r2SCAN+rVV10 predicts that H₂ on Ru(0001) bearing a (2×2) quarter layer of O at hcp sites (adsorbed as the whole molecule, 0.99 per square nanometre) (remark: partly dissociated, with a bond stretched by over 18%) has a shortest bond from adsorbate H to surface Ru of 1.75 Å and a largest change in H-H bond length on adsorption of 0.136 Å.